Task: estimate the LC-ωPBE-D3(BJ)/SMD//B3LYP-D4 result for the aqueous cleavage of the Si-H bond of SiH(CH3)2-H (a cluster model of hydrogen-rich SiC or SiCO) by water (model with 3 extra explicit waters, reacting directly in pure water without forming an adduct) (remark: this method missed its lab check).
Answer: Gibbs free energy barrier at 25 °C (largest rise from the reactants or any preceding minimum) 147.3 kJ/mol and log10 of the per-bond transition state theory rate in s⁻¹ at 25 °C in pure H2O -13.0

Q: What does r2SCAN-D4/SMD//B3LYP-D4 give for the aqueous cleavage of the Si-Sb bond of SiH2(OH)-SbH2 (a cluster model of antimony-doped silicon) by acid hydrolysis with H3O⁺ (3 further explicit waters, etchant at 1 mol/L, associative path) (remark: this method missed its lab check; probably too high, as the hydronium must stay beside the bond)?
A: The Gibbs free energy barrier at 25 °C (largest rise from the reactants or any preceding minimum) is 107.5 kJ/mol and the per-bond log10 TST rate (rate in s⁻¹) for 1 M etchant at T = 25 °C is -6.0.

Task: estimate the ωB97M-V/C-PCM//B3LYP-D4 result for Ge–N bond cleavage in GeF3-NHGe(OH)3 (a cluster model of an oxidized germanium nitride surface) by HF in aqueous solution (microsolvated by 3 extra waters, 1 mol/L etchant, associative route) (remark: this method missed its lab check).
Answer: Gibbs free energy barrier at 25 °C (largest rise from the reactants or any preceding minimum, including off-path minima) 50.3 kJ/mol and per-bond log10 TST rate (rate in s⁻¹) for 1 M etchant at T = 25 °C 4.0

Q: What does LC-ωPBE-D3(BJ)/SMD//B3LYP-D4 give for the oxidation of the Si-Si bond in the silicon cluster model SiH(SiH3)F-SiH3 by aqueous H2O2/HCl (3 further explicit H2O molecules, [etchant] 1 M, preassociated, alternative path, one-step oxidation pathway) (remark: this method missed its lab check)?
A: The Gibbs free energy barrier at 25 °C (largest rise from the reactants or any preceding minimum) is 116.7 kJ/mol.

Q: What does ωB97M-V/SMD//B3LYP-D4 give for Zr–O bond cleavage in ZrF3-OZr(OH)3 (a cluster model of ZrO2) by H2O2 in aqueous solution with the reagent's O–O bond left intact (with 3 more explicit water molecules and 1 mol dm⁻³ etchant, entering group attaches to the metal first, not the most favourable route found) (remark: this method missed its lab check; the metal has fewer neighbors than in many solids, so may react far more easily than its film; the metal may hold too few waters; ωB97M-V's barriers on metals are below measured ones; forms with a further bridge, which can be much lower, were left out)?
A: The Gibbs free energy barrier at 25 °C (largest rise from the reactants or any preceding minimum) is 59.8 kJ/mol.

Q: What does PBE0-D3(BJ)/SMD//B3LYP-D4 give for the aqueous oxidation of the Si-H bond of SiH2(CH3)-H (a cluster model of hydrogen-rich SiC or SiCO) by H2O2 (+3 explicit H₂O, c(etchant) = 1 mol/L, stepwise oxidation, alternative to the most favorable path found) (remark: this method missed its lab check)?
A: The Gibbs free energy barrier at 25 °C (largest rise from the reactants or any preceding minimum) is 136.1 kJ/mol.

Task: estimate the ωB97M-V/SMD//B3LYP-D4 result for Zr–O bond cleavage in Zr(OH)F2-OZr(OH)3 (a cluster model of ZrO2) by H2O2 in aqueous solution with the reagent's O–O bond left intact (3 added explicit waters, c(etchant) = 1 mol/L, via initial addition of the new group to the metal) (remark: this method missed its lab check; the metal has fewer neighbors than in many solids, so may react far more easily than its film; the metal may hold too few waters; ωB97M-V's barriers on metals are below measured ones; forms with a further bridge, which can be much lower, were left out).
Answer: Gibbs free energy barrier at 25 °C (largest rise from the reactants or any preceding minimum) 66.2 kJ/mol and per-bond log10 TST rate (rate in s⁻¹) for 1 M etchant at T = 25 °C 1.2

Q: What does r2SCAN-D4/SMD//B3LYP-D4 give for the NH2O⁻-mediated aqueous scission of the edge Si-H bond of SiH-H in a 10-atom silicon cage capped with H in (100)-face fashion (microsolvated by 3 extra waters, 1 mol/L etchant, associative route) (remark: this method missed its lab check)?
A: The Gibbs free energy barrier at 25 °C (largest rise from the reactants or any preceding minimum) is 59.3 kJ/mol and the per-bond log10 TST rate (rate in s⁻¹) for 1 M etchant at T = 25 °C is 2.4.

Q: What does PBE0-D3(BJ)/SMD//B3LYP-D4 give for the aqueous cleavage of the Ge-Ge bond of Ge(GeH3)(OH)2-GeH3 (a cluster model of germanium) by HF (1 further explicit water, etchant at 1 mol/L, direct path with no adduct) (remark: this method missed its lab check; ωB97M-V's barriers for Ge and SiGe are far above those from measured etch rates)?
A: The Gibbs free energy barrier at 25 °C (largest rise from the reactants or any preceding minimum) is 177.3 kJ/mol and the per-bond log10 TST rate (rate in s⁻¹) for 1 M etchant at T = 25 °C is -18.3.

Q: What does ωB97M-V/C-PCM//B3LYP-D4 give for the aqueous cleavage of the Si-H bond of Si(OH)-H on an edge of a ten-atom cage cut from silicon and capped with H, as on a (100) face (a cluster model of silicon) by HF with H3O⁺ (associative reaction path, 1 M etchant as a preformed complex, 3 added explicit waters) (remark: this method missed its lab check)?
A: The Gibbs free energy barrier at 25 °C (largest rise from the reactants or any preceding minimum) is 87.6 kJ/mol and the log10 of the per-bond transition state theory rate in s⁻¹ at 25 °C with 1 M preformed etchant complex is -2.6.

Task: estimate the r2SCAN-D4/SMD//B3LYP-D4 result for the aqueous cleavage of the Si-Si bond of Si(SiH3)F2-SiH3 (a cluster model of silicon) by HF2⁻ (1 further explicit water, etchant at 1 mol/L, associative path) (remark: this method missed its lab check; with so few waters the barrier may be far off).
Answer: Gibbs free energy barrier at 25 °C (largest rise from the reactants or any preceding minimum) 54.1 kJ/mol and per-bond log10 TST rate (rate in s⁻¹) for 1 M etchant at T = 25 °C 3.3

Task: estimate the LC-ωPBE-D3(BJ)/SMD//B3LYP-D4 result for OH⁻ attack on a Ti(OH)3-OTi(OH)3 cluster representing TiO2 with Ti–O bond rupture in aqueous medium (6 additional explicit water molecules, 1 M etchant, hydrolysis) (remark: this method missed its lab check; the metal has fewer neighbors than in many solids, so may react far more easily than its film; the metal may hold too few waters; ωB97M-V's barriers on metals are below measured ones; forms with a further bridge, which can be much lower, were left out).
Answer: Gibbs free energy barrier at 25 °C (largest rise from the reactants or any preceding minimum) 38.6 kJ/mol and per-bond log10 TST rate (rate in s⁻¹) for 1 M etchant at T = 25 °C 6.0

Q: What does LC-ωPBE-D3(BJ)/SMD//B3LYP-D4 give for the aqueous reaction of HF2⁻ and NH4⁺ with Si(NH2)F2-N(SiH3)2 (a model cluster for Si3N4) that breaks the Si–N bond (associative reaction path, 1 M etchant as a preformed complex, 3 added explicit waters) (remark: this method missed its lab check; probably overstates the barrier, as another protonated group would leave first; ωB97M-V's Si-N barriers are far below those from measured etch rates)?
A: The Gibbs free energy barrier at 25 °C (largest rise from the reactants or any preceding minimum) is 46.6 kJ/mol and the log10 of the per-bond transition state theory rate in s⁻¹ at 25 °C with 1 M preformed etchant complex is 4.6.

Q: What does PBE0-D3(BJ)/SMD//B3LYP-D4 give for aq. ClO⁻ oxidation of SiH2(OH)-GeH3 (Si-Ge bond, cluster model for SiGe) (one-step oxidation pathway at c_etchant = 1 M, model with 3 additional explicit H₂O) (remark: this method missed its lab check; only the oxidant's O transfer was searched, and its Cl transfer may be much faster; ωB97M-V's barriers for Ge and SiGe are far above those from measured etch rates)?
A: The Gibbs free energy barrier at 25 °C (largest rise from the reactants or any preceding minimum) is 37.9 kJ/mol and the per-bond log10 TST rate (rate in s⁻¹) for 1 M etchant at T = 25 °C is 6.2.

Q: What does ωB97M-V/SMD//B3LYP-D4 give for OH⁻ attack on a TaO(OH)2-OTaO(OH)2 cluster representing Ta2O5 with Ta–O bond rupture in aqueous medium (6 additional explicit water molecules, 1 M etchant, hydrolysis) (remark: this method missed its lab check; the metal has fewer neighbors than in many solids, so may react far more easily than its film; the metal may hold too few waters; ωB97M-V's barriers on metals are below measured ones; forms with a further bridge, which can be much lower, were left out)?
A: The Gibbs free energy barrier at 25 °C (largest rise from the reactants or any preceding minimum) is 58.5 kJ/mol and the per-bond log10 TST rate (rate in s⁻¹) for 1 M etchant at T = 25 °C is 2.5.

Task: estimate the LC-ωPBE-D3(BJ)/SMD//B3LYP-D4 result for the aqueous cleavage of the Si-C bond of SiF3-CH=CH2 (a cluster model of a low-k film, as made or after a plasma) by HF (microsolvated by 3 extra waters, 1 mol/L etchant, associative route) (remark: this method missed its lab check).
Answer: Gibbs free energy barrier at 25 °C (largest rise from the reactants or any preceding minimum) 108.2 kJ/mol and per-bond log10 TST rate (rate in s⁻¹) for 1 M etchant at T = 25 °C -6.2